Calculated properties

According to HSE06 hybrid DFT, N on O's site next to interstitial H in α-Al2O3 (R-3c) has a spin magnetic moment in the +2 charge state of 0 μ_B, a spin magnetic moment in the +1 charge state of 1 μ_B, a spin magnetic moment in the 0 charge state of 0 μ_B and a spin magnetic moment in the -2 charge state of 0 μ_B. At the r2SCAN meta-GGA level, the Ag1 La1 Mg1(112̄1) surface (#189) (outermost layer a half-occupied layer of Mg, subsurface a half-occupied layer of Ag and La) shows an E_vac − EF of 3.30 eV. At the r2SCAN+rVV10 level, Cu2(OH)3Cl (P21/m) shows an area-normalized exfoliation energy of 45.0 meV/Å^2, an exfoliation energy E_exf of 85 meV/atom, an exfoliation energy E_exf with the layer frozen at its bulk geometry of 54.4 meV/Å^2 and an IE (monolayer) of 5.43 eV. According to r2SCAN+rVV10, the (1-11) surface of In5SnSb3Te (P1) (ending in SnSb3Te over 5 In) has an E_vac − EF of 5.20 eV.